gaseous ReF6⁻, triplet, anion of: rhenium hexafluoride / ωB97X-D3(BJ) / shortest central atom–ligand distance d(Re–F): 1.877 Å / maximum Re–F distance (central atom to ligand): 1.930 Å / minimum F-Re-F angle: 90 deg / largest ∠F–Re–F: 180 deg
gaseous ReF5⁺, doublet, cation of: rhenium pentafluoride / ωB97X-D3(BJ) / shortest central atom–ligand distance d(Re–F): 1.754 Å / maximum Re–F distance (central atom to ligand): 1.815 Å / minimum F-Re-F angle: 89 deg / largest ∠F–Re–F: 176 deg
gaseous ReF3⁻, quartet, anion of: rhenium trifluoride / ωB97X-D3(BJ) / shortest central atom–ligand distance d(Re–F): 1.923 Å / maximum Re–F distance (central atom to ligand): 1.929 Å / minimum F-Re-F angle: 83 deg / largest ∠F–Re–F: 139 deg